Calculated properties

When the reaction Si-H* + AlCl3 → Si-AlCl2* + HCl (ligand exchange on a hydrogen-ended surface) on H-covered Si(100)-(2×1) at 1 ML (one H per dimer atom) (lateral cell area of 1.18 nm²) is calculated with transition-state theory on r²SCAN+rVV10 (remark: not checked against measurements; the products lie above the transition state), the base-10 logarithm of the rate constant (s⁻¹) at 300 °C, with the adsorbed state as the initial state is 0.4 and the base-10 logarithm of the rate constant (s⁻¹) at 400 °C, with the adsorbed state as the initial state is 2.3.